Simulation summary

At the r2SCAN+rVV10 level, the band of the antisymmetric C-H stretch of CH3 bonded to N (the lower in wavenumber of 2 such; 6 modes per cell) at the reacting site after the step O-H* + HfCp(NMe2)3 → O-Hf(NMe2)3* + CpH on α-cristobalite SiO2(101) with 4.9 single silanols per nm² (1.6 nm² cell) (remark: such values missed their lab check in r2SCAN+rVV10; the product may have lower forms) shows a mean harmonic wavenumber weighted by IR intensity of 2979 1/cm, an anharmonic frequency (Morse estimate) of 2844 1/cm and a harmonic frequency with H replaced by D of 2205 1/cm.